Simulation summary

Task: estimate the r2SCAN result for CaCdO₇V₂ (space group C2, #5).
Answer: shear modulus (VRH average) 30.23 GPa, Hill Young's modulus E_H 81.22 GPa, mixing energy relative to Ca₂V₂O₇ and Cd₂V₂O₇ in the C2/m structure 2.050 meV atom⁻¹, Poisson's ratio ν_H in the Hill approximation 0.343, longitudinal sound speed in the polycrystalline material 5.738 km s⁻¹ and shear sound speed (polycrystalline) 2.803 km s⁻¹

Task: estimate the r2SCAN result for Cl₄HgIn₂Pb (space group C2/m, #12).
Answer: mean Cl–neighbor distance (2 nearest neighbors) 2.924 Å

Q: What does HSE06 give for the Cl₂I₄Rb₂Zr (001) surface (space group C2/m, #12) (d_slab = 6.4 Å)?
A: The E_surf is 0.01 J/m^2.

Q: What does r2SCAN give for N₄TaTi₄V₃ (space group I4mm, #107)?
A: The formation energy from the elements is -1.32 eV/atom.

Q: What does r2SCAN give for Mn substituting for Ni in Y2NiN2 (space group I4/mmm) (1 in 5)?
A: The density of states within about 0.4 eV of the Fermi energy is 0.235 states/eV per atom, the spin polarization near E_F is -36.76 %, the total magnetic moment per cell is 3.226 μB and the maximum spin magnetic moment on a single atom is 3.289 μB.

Q: What does r2SCAN give for a (010) film of RuIrCo3 (about 7 Å thick (on the ordered crystal's own axes), with Ni for the outermost Co) (remark: doubtful)?
A: The electron work function is 4.86 eV.

Task: estimate the HSE06 result for the Ag₂InZr (110) surface (space group P4mm, #99) (d_slab = 9.0 Å) (remark: doubtful: it includes the strain energy of another functional's geometry).
Answer: E_surf 1.16 J/m^2

Q: What does HSE06 give for a film, in (001) orientation, of SnZr₃ (t ≈ 10 Å, outermost Sn atoms replaced with Al)?
A: The theoretical band-gap energy is 0.00 eV.

Q: What does PET-OMAD-S (machine-learned potential) give for neutral He at an interstitial site in X2-scandium monosilicate (space group C2/c, #15) (32-atom host supercell, chemical potentials taken from the elemental phases)?
A: The energy of formation is 0.88 eV.

Task: estimate the vdW-DF3-opt2 result for the ordered Cd₀.₆Hg₀.₄Te (100) surface (space group Imm2, #44) (d_slab = 9.2 Å).
Answer: theoretical band-gap energy 0.93 eV

Task: estimate the PET-OMat-S (machine-learned potential) result for Co₃Cu (space group P4/mmm, #123).
Answer: formation energy from the elements 0.09 eV/atom

Q: What does PBEsol give for a neutral Mg-on-Pd antisite (next to 8 Pd and 4 Sc) in MgScPd6 (space group P4/mmm) (32-atom cell)?
A: The density of states within about 0.4 eV of the Fermi energy is 0.722 states/eV per atom.